monoclinic Ta4V2Au3C3 (tantalum vanadium gold carbide) in C2/c, no. 15 | r2SCAN | number of electrons in occupied 2p states per C atom 3.3 | centre of gravity of the occupied C 2p states with respect to the Fermi energy -4.92 eV
CrRh5Ir2 in I4/mmm, 193Ir Mössbauer spectrum | r2SCAN | δ(Ir) relative to metallic Ir 0.56 mm/s
rhombohedral KNa2BiBr6 (potassium sodium bismuth bromide) in R3, no. 146 | r2SCAN+rVV10 | E_hull 27 meV atom⁻¹ | cohesive energy per atom 2.90 eV atom⁻¹ | ρ 3.92 g/cm^3 | formation enthalpy with spin-orbit coupling -1.397 eV atom⁻¹
monoclinic C3H10N2O3 in P21/c, no. 14 | r2SCAN+rVV10 | mean Bader basin volume V_Bader of C 6.3 Å^3 | mean Bader basin volume V_Bader of H 3.8 Å^3 | mean Bader basin volume V_Bader of O 16.7 Å^3 | mean Bader basin volume V_Bader of N 13.0 Å^3
La2SF4 in P42/mnm | r2SCAN + spin-orbit coupling | r2SCAN-calculated gap including spin-orbit effects 4.16 eV
orthorhombic Ca3AlP3 (calcium aluminum phosphide) in Pnma, no. 62 | r2SCAN | slope of E_g versus pressure -38.3 meV/GPa | theoretical change in band gap per unit volumetric strain 2.07 eV | theoretical hydrostatic deformation potential of the lowest direct gap (dE/d ln V) 2.07 eV | inverse volume compressibility 53.9 GPa
GeAsTe2 in Pmmm | r2SCAN+rVV10 | hyperbolic spectral bandwidth Δ(ħω) 0.00 eV | absorptive part ε_2 of the interband dielectric function averaged from 800 to 2500 nm 72
orthorhombic KSr(BH4)3 in Pna21, no. 33 | r2SCAN | EFG V_zz (K) 0.68 ×10²¹ V/m² | electric field gradient asymmetry η at the potassium nucleus 0.08 | abs(C_Q) for K 0.989 MHz | highest ν_NQR(K) 0.495 MHz | EFG V_zz (Sr) -1.41 ×10²¹ V/m² | electric field gradient asymmetry η at the strontium nucleus 0.98
tetragonal K3MnBrF6 in P4/mbm, no. 127 | r2SCAN+U | E_hull 49 meV atom⁻¹ | ρ 2.96 g/cm^3
triclinic Bi3SbO7 in P-1, no. 2 | r2SCAN | n-type DOS effective mass 1.4 m0 | effective density of states at the conduction band edge at 300 K 4.2e+19 cm^-3 | ΔE to next CB 0.37 eV | hole effective mass 3.4 m0 | m*_DOS,h 5.5 m0 | N_V (300 K) 3.3e+20 cm^-3
MgIn14Sn in Amm2 | r2SCAN | Fermi-level density of states 0.41 per eV per atom
Mg2Mn12As7 in Pm | r2SCAN | mean atomic volume 16.0 Å^3/atom